Computed values

DFT-r2SCAN gives Co_Cu at the Al-terminated θ-CuAl₂(001)/N-terminated WC-type TaN(0001) coincidence interface (solute replacing the most open Cu atom, one per 1.08 nm², 3:15 surface-cell coincidence, 15° rotation, strain on TaN 0.1% and -3.7%) (remark: not checked against measurements; an idealized interface, with no sites tried inside the TaN) a segregation energy from a substitutional site in bulk CuAl2 (negative if bound) of 0.48 eV.
transition-state theory with Eckart tunneling on PW6B95-D3(BJ)//ωB97X-D3(BJ) gives the protonolysis reaction SiCl(CH₃)₃(g) + CH₃SH(g) → SiCl(CH₃)₂(SCH₃)(g) + CH₄(g) (remark: the same calculation in ωB97M-V missed its lab check on rates) a log10 of the rate constant in cm³ molecule⁻¹ s⁻¹ (100 °C, high-pressure limit) of -43.5, a log10 of the rate constant in cm³ molecule⁻¹ s⁻¹ (200 °C, high-pressure limit) of -37.4, a log10 of the rate constant in cm³ molecule⁻¹ s⁻¹ (300 °C, high-pressure limit) of -33.4 and a log10 of the rate constant in cm³ molecule⁻¹ s⁻¹ (400 °C, high-pressure limit) of -30.6.
rev-vdW-DF2//r²SCAN+rVV10 gives acetylacetone (enol) adsorbed on GaN(10-10), with one NH2 on each top Ga and one H on each top N (molecular adsorption, coverage 1.01 nm⁻²) (remark: not checked against measurements; at best metastable, as a reacted form is lower in r2SCAN+rVV10) an adsorption energy (negative if bound) of -0.47 eV.
DD-PBE0 on HSE06 geometries predicts that a Sc-on-Zr substitution paired with a La-on-Zr substitution (Sc_Zr–La_Zr) in monoclinic ZrO₂ in P2₁/c, #14 (charge -1, spin 1/2, about C1 symmetry, nucleus: Zr with 7 O at 2.03 to 2.35 Å, 3.84 Å from the atom with the most spin) (remark: this charge is never the stable one) has a quadrupole coupling eQVzz/h of ⁹¹Zr of -24.5 MHz and a net spin on the atom (in its Voronoi cell) of 0.003 electrons.
r²SCAN+rVV10 gives the reaction Zn-O + H2 → Zn-H + H-O of one molecule with one Zn-O bond in amorphous InGaZnO₄ network (at one 1.99 Å bond picked for a low product, with the attacked Zn bonded to 4 O, and the leaving O to 1 Ga, 1 Zn and 1 In at angles of 100° and 116° to the bond, before the molecule comes) (remark: a learned potential made the glass) a Bader charge of the attacked Zn of 1.28 e and a Bader charge of the leaving O of -1.27 e.
LAK on r²SCAN geometries predicts that an In atom (bonded to 5 O; 3.44 Å from the defect) at interstitial H (charge +1; as a hydroxyl; nearest metals In at 2.5 Å, In at 2.5 Å, In at 2.8 Å, In at 3.0 Å and In at 3.3 Å) in amorphous In-Ga-Zn-O (In:Ga:Zn = 4:1:1) (remark: such values missed their lab check, which had only other elements; a learned potential made the glass) has a quadrupole coupling C_Q of ¹¹⁵In of 238 MHz.
LAK on r²SCAN geometries gives GaSb (F-43m) with C on 1.56% of the Ga sites (2.7×10²⁰ cm⁻³) (periodic array of neutral dopants, at the undoped r2SCAN+rVV10 lattice, no spin-orbit coupling) (remark: not checked against measurements; the conduction band edge is ill-defined) a shift on doping of the lowest level into which the conduction band edge splits of -0.805 eV, a spectral weight of the lowest level into which the conduction band edge splits of 18 %, a shift on doping of the second-lowest level into which the conduction band edge splits of 0.060 eV, a spectral weight of the second-lowest level into which the conduction band edge splits of 68 %, a shift on doping of the third-lowest level into which the conduction band edge splits of 0.288 eV and a spectral weight of the third-lowest level into which the conduction band edge splits of 10 %.
r²SCAN+rVV10 with HSE06 band edges predicts that the O interstitial (Oᵢ) in Al₂SbAs in P4̄m2, #115 (alloy with ordered site occupancies, growth conditions best suited to forming the defect, μ_O − μ_O(elemental) = -5.29 eV) (remark: a lower state may be missing; not checked against measurements) has a formation energy with Fermi level at valence band top (charge +1) of 2.88 eV, a formation energy with Fermi level at valence band top (charge -1) of 3.38 eV, a formation energy with Fermi level at valence band top (charge -2) of 4.28 eV and a formation energy with Fermi level in mid gap of 2.71 eV.
DFT-r2SCAN gives an In atom (bonded to 5 O; to 4 O without the defect; 2.87 Å from the defect) at interstitial H (charge -1; as a hydroxyl; nearest metals In at 2.5 Å, In at 2.7 Å, In at 2.8 Å, In at 2.9 Å and In at 2.9 Å) in amorphous In2O3 (remark: not checked against measurements; a learned potential made the glass; it may ionize in a larger cell; metals trap two of the electrons, and in HSE06 such forms are almost never as stable as charge +1; includes a lasting rearrangement of the glass; without the cell's charged background, about 0.2 eV higher per unit of positive charge; with the core hole its sign may differ) an initial-state In 1s binding-energy shift (relative to its element's mean in the defect-free film) of 0.45 eV and an initial-state In 1s binding-energy shift (relative to the same atom without the defect) of -0.15 eV.
r²SCAN+rVV10 predicts that polar orthorhombic Hf₀.₅Zr₀.₅O₂ (space group Pca2_1) with 6.25% of the cations replaced by La and 6.25% by Ta ((001) film, +2% biaxial strain, one Hf₁₄Zr₁₄La₂Ta₂O₆₄ SQS, lowest-barrier unconstrained switching path found, 32 f.u.) has a volume per cation site (at the transition state) of 35.39 Å³ and a computed band gap (at the transition state) of 4.23 eV.
DD-r²SCAN predicts that an As vacancy defect paired with a C-on-As substitution (Vac_As–C_As) in zinc-blende GaAs in F4̄3m, #216 (overall spin moment 1 μB when the defect charge is +1, 0 μB when it is 0) (remark: one charge is never the lowest (negative U); such values missed their lab check) has a vertical emission energy if radiative (electron capture at charge +1) of 0.57 eV and a vertical photoionization energy (hole release from charge +1) of 0.78 eV.
r²SCAN + Kubo-Greenwood on PBEsol geometries predicts that random substitution of aluminum by molybdenum in Al in Fm3̄m, #225 (concentration of 12.0 per 100 host sites, no thermal vibrations, isotropic average) has a residual resistivity of 99.9 μΩ cm and a residual resistivity per defect concentration of 8.3 μΩ cm per % of sites.
DFT-PBEsol predicts that a cell of 16 CaO formula units in the NaCl structure with 2 Sr substituting for Ca (one quasi-random cell, stress-free, space group Fmmm, pseudocubic axes a ≤ b ≤ c) (remark: the same calculation in PBEsol on the r2SCAN+rVV10 structure missed its lab check) has an optical permittivity along a of 3.86, an optical permittivity along b of 3.86 and an optical permittivity along c of 3.87.
DFT-HSE06 gives a Zn vacancy with extra H near the interface of a-HfO₂ deposited on a-InGaZn₄O₇ (2.2 Å from interface 1 on the amorphous InGaZn₄O₇ side) (remark: one site in one model; the defect moves or rebonds away from this site; includes a wider rearrangement of the stack; a lower state of another sort isn't counted; the passivant doesn't stay bonded at the defect; not checked against measurements) a binding energy (positive if bound) relative to a free H atom (charge +1 before and after) of 4.19 eV.
rev-vdW-DF2 predicts that the reaction Mo((CH₃)₃CN)2(N(CH₃)₂)2* → Mo((CH₃)₃CN)2(CH₃NCH₂)(N(CH₃)₂)* + H* on Mo(110) precovered with 14.3 Zn per nm² (1.75 nm² surface supercell) has a C-H distance in the transition state (breaking bond) of 2.49 Å, a magnitude of the transition state's imaginary frequency (rigid slab) of 159 cm-1, a net Bader charge on the adsorbate in the transition state of -0.37 e and a zero-point correction to the forward barrier of -0.23 eV.
r²SCAN+rVV10//rev-vdW-DF2 gives the reaction Cu(hfac)(cod)* → Cu(cyclo[CH2CH2CHCHCH2CHCHCH])(hfac)* + H* on Al-terminated θ-CuAl2(001) precovered with 1.6 hfac per nm² (1.83 nm² cell, cod: 1,5-cyclooctadiene, hfac: hexafluoroacetylacetonate) (remark: the same calculation in rev-vdW-DF2 missed its lab check on clean surfaces' barriers; the surface itself rearranges; the layer rearranges into a higher form than its reference, and a lower one may exist; an adsorbed state may be short-lived; it may split as it lands; the barrier may be far too high, as the path may not begin at the reactant's lowest pose; the barrier may be too low, as DFT didn't follow the whole path) an activation barrier from the adsorbed reactant of 2.11 eV.
HSE06 on r²SCAN geometries predicts that an In atom (bonded to 5 O and 1 H; to 5 O without the defect; 1.93 Å from the defect) at an O vacancy with one H 3.7 Å away (charge +1; as H on metal; the missing O was bonded to 3 In and 1 Zn; the metals nearest to the vacant site are Zn at 1.6 Å, In at 2.1 Å, In at 2.6 Å, Zn at 3.0 Å and In at 3.0 Å) in amorphous In-Ga-Zn-O (In:Ga:Zn = 5:1:3) (remark: such values missed their lab check, which had only other elements; a learned potential made the glass) has a quadrupole coupling C_Q of ¹¹⁵In of 129 MHz.
transition-state theory on rev-vdW-DF2 on r²SCAN+rVV10 geometries predicts that one H atom on free-standing graphene with a Stone-Wales defect (remark: not checked against measurements; bonds of the sheet break open; the atom probably desorbs more easily than it passes; rough, by a factor of ten or more; no tunnelling) has a log10 of the rate of crossing the barrier through the sheet in s⁻¹ (from where it lands, 25 °C) of -39.1 and a log10 of the rate of crossing the barrier through the sheet in s⁻¹ (from where it lands, 400 °C) of -9.9.
DFT-r2SCAN gives an O atom (bonded to 1 In and 2 Ga; 3.37 Å from the defect) at an O vacancy (charge 0; the missing O was bonded to 1 In and 2 Ga; nearest metals Ga at 1.6 Å, Ga at 2.1 Å, In at 2.2 Å, Ga at 3.0 Å and Ga at 3.3 Å) in a-InGaO (In:Ga = 1:5) (remark: such values missed their lab check; a learned potential made the glass) a quadrupole coupling C_Q of ¹⁷O of 5.02 MHz and a field-gradient asymmetry η of 0.81.
r²SCAN+rVV10 predicts that the reaction YCl3(CO)* + 3 H* (on O) → Y vacancy holding 3 H + YCl3(CO)(g) at a top Y atom (originally bonded to 5 O) on bare bixbyite Y2O3(111) (1.94 nm² cell) (remark: not checked against measurements; a state may be metastable) has a desorption energy of the etch product of 6.91 eV.
r²SCAN on HSE06 geometries predicts that a N-on-O substitution paired with a Ca-on-Hf substitution (N_O–Ca_Hf) in monoclinic HfO₂ (charge +2, spin 1/2, on the O site with 3 Hf at a mean 2.08 Å, about C1 symmetry, nucleus: O with 3 Hf at 2.05 to 2.12 Å, 2.59 Å from the atom with the most spin) has a quadrupole coupling eQVzz/h of ¹⁷O of -0.86 MHz and a net spin on the atom (in its Voronoi cell) of 0.023 electrons.
PBEsol on HSE06 geometries predicts that a Si dangling bond (backed by two Ge and one O) with added Cl (charge 0; 0.5 Å into the amorphous SiO2 from the Si0.75Ge0.25/SiO2 interface at the channel's lower face; nearest its centre are Si at 1.0 Å, Cl at 1.0 Å and O at 2.1 Å) in a stack of HfO2/SiO2 on Si0.75Ge0.25(001) strained to Si (remark: atoms' shifts narrowly missed their lab check; one small model of the interface; the alloy is an ordered stand-in) has an initial-state Si 2p binding-energy shift caused by the defect (one atom 1.0 Å from the defect's centre) of 0.67 eV, an initial-state O 1s binding-energy shift caused by the defect (one atom 2.1 Å from the defect's centre) of 0.07 eV, an initial-state Ge 2p binding-energy shift caused by the defect (one atom 2.9 Å from the defect's centre) of 0.05 eV, an initial-state Ge 2p binding-energy shift caused by the defect (one atom 3.0 Å from the defect's centre) of 0.08 eV, an initial-state O 1s binding-energy shift caused by the defect (one atom 3.7 Å from the defect's centre, the lower in value of 2 sorts there) of -0.10 eV and an initial-state O 1s binding-energy shift caused by the defect (one atom 3.7 Å from the defect's centre, the higher in value of 2 sorts there) of -0.02 eV.
HSE06 ΔSCF on r²SCAN geometries predicts that a F-on-O substitution paired with an Al-on-Si substitution (F_O–Al_Si) in hafnon (HfSiO₄) (charge 0, atom: Hf with 7 O at 2.05 to 2.28 Å and 1 F at 2.18 Å, 2.2 Å from the defect) (remark: such values missed their lab check, which had only other elements; the frozen core may make Hf's shifts 10 to 20% too large) has a core-level Hf 4f binding-energy shift (relative to the perfect crystal) of 0.29 eV.
RPBE on r²SCAN geometries predicts that Ta diffusion via vacancies in NbN in P6̄m2, #187 (substituting for Nb, as a complex with a vacant Nb site) (remark: not checked against measurements) has a solute-vacancy binding energy (positive if they attract) of 0.01 eV.
r²SCAN with semicore states gives a Ga atom (bonded to 4 O at 1.80 to 1.90 Å) (the higher in coupling of 2 such) in amorphous In-Ga-Zn-O (In:Ga:Zn = 1:4:1) (quenched structure 8, no defects) (remark: such values missed their lab check; a learned potential made the glass) a quadrupole coupling C_Q of ⁷¹Ga of 27.8 MHz.
RPBE predicts that an N dangling bond (backed by two Si) near the interface of Si3N4 on GaN(1-100) (3.4 Å into the amorphous Si3N4 from interface 2, total charge 0, reaction: N• + H2 → N-H + H) (remark: one path at one site in one model; the released atom ends up bonded, not free; not checked against measurements) has an energy of the initial state relative to the neutral dangling bond alone and H2 in the gas of 0.88 eV.
binary-encounter-Bethe (BEB) theory on G0W0 levels//ωB97X-D3(BJ) predicts that gaseous CMe4 (name: neopentane) (remark: not checked against measurements) has a total electron-impact ionization cross section at 12 eV of 0.107 Å², a total electron-impact ionization cross section at 15 eV of 1.43 Å², a total electron-impact ionization cross section at 20 eV of 4.92 Å², a total electron-impact ionization cross section at 30 eV of 10.0 Å², a total electron-impact ionization cross section at 50 eV of 14.1 Å² and a total electron-impact ionization cross section at 70 eV of 15.0 Å².
r²SCAN on r²SCAN+rVV10 geometries gives reacted RuO4 (split into HO3Ru (with H from the slab, on Si) and O (on Si)) on Si(110), with one H on each top Si atom (coverage 0.80 per nm²) (remark: other products may be lower) a shift of the vacuum level by the adsorbate (relative to the adsorbate-free surface) of 0.79 eV.
r²SCAN+rVV10 predicts that an isolated Nb adatom on single-layer WSe₂ (remark: this method missed its lab check on metal adatoms; the adatom is metastable, as it's lower once it enters or rearranges the surface; the program warned about an electronic state) has an adsorption energy from the free atom (negative if bound) of -1.684 eV.
r²SCAN-D4//ωB97X-D3(BJ) predicts that the reactant complex of the gas-phase oxidative addition Rh(EtCp) + CH3OH → RhH(CH3O)(EtCp) (spin triplet) (remark: not checked against measurements) has an enthalpy at 298 K relative to the separated reactants of -80.1 kJ/mol.
transition-state theory with Eckart tunneling on PBE0-D3(BJ)//ωB97X-D3(BJ) predicts that the gas-phase oxidative addition TaHCp2 + NH3 → TaH2(NH2)Cp2 (remark: the same calculation in ωB97M-V missed its lab check on rates; needs a change of spin, so may be far slower; another path, which needs no crossing of spins, may set the rate; may be far slower at low pressure; strong spin-orbit coupling is left out) has a log10 of the rate constant in cm³ molecule⁻¹ s⁻¹ (100 °C, singlet path, high-pressure limit) of -17.5, a log10 of the rate constant in cm³ molecule⁻¹ s⁻¹ (200 °C, singlet path, high-pressure limit) of -16.8, a log10 of the rate constant in cm³ molecule⁻¹ s⁻¹ (300 °C, singlet path, high-pressure limit) of -16.2 and a log10 of the rate constant in cm³ molecule⁻¹ s⁻¹ (400 °C, singlet path, high-pressure limit) of -15.8.
ωB97X-D3(BJ) gives the gas-phase protolysis MoCp2Cl2 + CH3OH → Mo(CH3O)CpCl2 + CpH an activation entropy at 298 K and 1 bar (from separated reactants, triplet path) of -159.4 J/(mol K) and a zero-point contribution to the activation enthalpy (from separated reactants, triplet path) of -14.0 kJ/mol.